Simulation summary

Within rev-vdW-DF2, Mo(cyclo[CCHCHCHCHCH])(C6H6) adsorbed on Si-terminated Mo5Si3(110) (remark: this method missed its lab check) is found to have a ΔEf (vs. Mo(s), CH₄(g), H₂(g)) of 11.68 eV.